Pd₄SrRb (F4̄3m), species: H2 by r²SCAN -> exothermicity of the H₂ uptake reaction 1.43 eV per molecule, H₂ mass uptake (step 1) 0.05 %
Pd₃Lu₄ (I4/mmm), species: H2 by r²SCAN -> exothermicity of the H₂ uptake reaction 2.19 eV per molecule, H₂ mass uptake (step 1) 0.20 %